DFT results

crystal; case; method; remark; coating thickness t (highest atom of the surface before coating to highest atom of the monolayer, H ignored) [angstrom]
bare Ta(110); ordered monolayer of the phosphonic acid C6H7O3P (R-PO(OH)2 → RPO3* + H2, R = phenyl), 3.72 molecules per nm², 2 per cell; rev-vdW-DF2; this kind of calculation missed its lab check; 6.8
clean (101) facet of anatase-phase TiO2; ordered monolayer of the phosphonic acid C11H23O3P (R-PO(OH)2 → RPO3H* + H*, R = undec-10-enyl, H* on a surface anion), 2-molecule cell, 3.45 molecules/nm²; rev-vdW-DF2; this kind of calculation missed its lab check; 11.7
uncoated MgO(100) substrate; ordered monolayer of the amine C18H39N (R-NH2 → RNH2*, R = octadecyl), 2-molecule cell, 4.55 molecules/nm²; rev-vdW-DF2; this kind of calculation missed its lab check; 20.1